Simulation summary

Formula, System, Method, Remark, Result
hydrogen–platinum neutral-atom pair in isolation, "energies in the center-of-mass system, classical scattering by the repulsive branch of the lowest state identified", scalar-relativistic MP2, not checked against measurements, σ_m at 100 eV 1.16 Å²; σ_m at 300 eV 0.591 Å²; σ_m at 1000 eV 0.232 Å²; σ_m at 3000 eV 0.0859 Å²
unmodified HfO2(-111) in the monoclinic phase, "ordered monolayer of the thiol C4H10S (R-SH → RS* + H*, R = butyl, H* on a surface anion), 1-molecule cell, 2.29 molecules/nm²", rev-vdW-DF2, not checked against measurements, "per-molecule reaction energy ΔE_r (from the uncoated surface and gaseous reactant, ΔE_r < 0 favorable) -1.79 eV; grafting energy per unit area from the vapour onto the ungrafted surface (negative = favourable) -4.1 eV/nm²"
gas-phase reaction Al(iPr-amd)Cl2 → AlHCl2 + CH3CH(CH3)NC(CH3)NC(CH3)CH3, "iPr-amd: N,N'-diisopropylacetamidinate", ωB97M-V//PBE0-D3(BJ) in PySCF, "this method missed its lab check on main-group barriers; the saddle lies below the separated products; a bond opens before this saddle, over an unknown barrier", "transition-state enthalpy relative to reactants at 298 K, one step 187.0 kJ/mol"
gas-phase dissociative ionization e⁻ + Et2O → CH3CH2OCH2⁺ + CH3 + 2 e⁻, parent molecule: diethyl ether, B2GP-PLYP-D3(BJ)//ωB97X-D3(BJ), this method's mean absolute error is over its lab check's limit, thermochemical reaction threshold ΔE(0 K) 10.31 eV
Al(CH3CH(CH2)CH3)2(iPr-amd) adsorbed on Al/Co-terminated CoAl(110), "iPr-amd: N,N'-diisopropylacetamidinate", rev-vdW-DF2, -, longest intra-adsorbate Al-C bond length 2.45 Å; maximum C–C bond distance in the adsorbate 1.55 Å; Al-H bond length of the adsorbed species 2.00 Å; C-H bond length of the adsorbed species 1.16 Å; longest intra-adsorbate C-N bond length 1.52 Å; Al-N bond length of the adsorbed species 2.01 Å
an isolated pair of neutral N and Al atoms, "lowest electronic state found, relative to the separate atoms", scalar-relativistic CCSD(T), not checked against measurements, interatomic potential at 0.07 Å 11772.5 eV; interatomic potential at 0.1 Å 6984.2 eV; interatomic potential at 0.125 Å 4904.3 eV; interatomic potential at 0.15 Å 3622.5 eV; interatomic potential at 0.2 Å 2196.3 eV; interatomic potential at 0.25 Å 1443.2 eV
gaseous BMe(OiPr), name: isopropoxo(methyl)boron, ωB97X-D3(BJ), -, E_ZPE 3.769 eV
a shorted capacitor of wurtzite GaN (0001) between RhAl(110) electrodes, "8 cation planes thick, CsCl-type RhAl strained to fit the film, abrupt single-domain model, at the interface that the polarization points toward", r2SCAN+rVV10, not checked against measurements; the electrode is strained by up to 7.4%, "surface density of contacts between the film's Ga and the electrode's Rh 11.4 per nm²; min. contact length (film Ga to electrode Rh) 2.51 Å; average Ga–Rh contact length (Ga in the film, Rh in the electrode) 2.68 Å; surface density of contacts between the film's Ga and the electrode's Al 9.1 per nm²; min. contact length (film Ga to electrode Al) 2.87 Å; average Ga–Al contact length (Ga in the film, Al in the electrode) 2.89 Å"
gas-phase reaction MoO2Br2 + C6H5OH → MoO(OC6H5)(OH)Br2, "second reactant: a molecular model of a phenolic hydroxyl; surface modeled: an oxidised carbon mask, or a resist", PBE0-D3(BJ)//ωB97X-D3(BJ), not checked against measurements, enthalpy change from reactants to products at 298 K -28.9 kJ/mol
defect complex V_O + 2 F near the heterointerface of an amorphous Al2O3 film on amorphous InGaZnO4, "in the amorphous InGaZnO4, 0.7 Å away from interface 2", HSE, one site in one model; not checked against measurements, "E_B (positive = exothermic binding) from 2 atomic F, same charge +1 on both sides of the reaction 9.97 eV; E_B (positive = exothermic binding) from 2 atomic F, same charge 0 on both sides of the reaction 10.50 eV"
"cleavage of the Si–O bond in Si(CH3)(OH)2-OSiH3, a molecular model of low-k organosilicate glass, by the F⁻ ion in water", "associative pathway, 3 additional explicit waters, etchant concentration 1 mol/L", PBE0-D3(BJ)/SMD//B3LYP-D4, this method missed its lab check, maximum Gibbs energy rise from the reactants or any minimum to a later transition state at 25 °C 66.6 kJ/mol; common logarithm of the transition-state theory (TST) rate per bond per second in 1 molar etchant at 25 °C 1.1
the aqueous cleavage of the Ti-N bond of Ti(OH)3-NHTi(OH)3 (a cluster model of the oxidised surface of a nitride of Ti) by OH⁻, "3 further explicit waters, etchant at 1 mol/L, hydrolysis", ωB97M-V/C-PCM//B3LYP-D4, "this method missed its lab check; includes the metal's uptake of water; the metal may hold too few waters; forms with a further bridge, which can be much lower, were left out", "free energy of the pre-reaction complex with respect to the isolated reactants at 25 °C -73.5 kJ/mol; Gibbs energy of the transition state relative to the separated reactants (Ti-N breaks and H transfer, 25 °C) -72.4 kJ/mol; product-complex free energy at 25 °C, referenced to the free reactants -118.6 kJ/mol"